Simulation summary

With DFT (r2SCAN), we obtain for AlRh2Ti (No. 139) a computed band-gap energy of 0.00 eV.